DFT results

cubic Cu (#225), Ar trapped at a vacancy by PBEsol on rescaled r2SCAN geometries (remark: not checked against measurements; the small cell strains the interstitial, raising its energy) -> log10 of the vacancies per host atom needed to trap half of the Ar (100 °C) -60.1, log10 of the vacancies per host atom needed to trap half of the Ar (400 °C) -32.9, log10 of the vacancies per host atom needed to trap half of the Ar (800 °C) -20.3